Simulation summary

## In3AlN4 [Pm]
GGA-PBE results
volume: 14.6 Å³/atom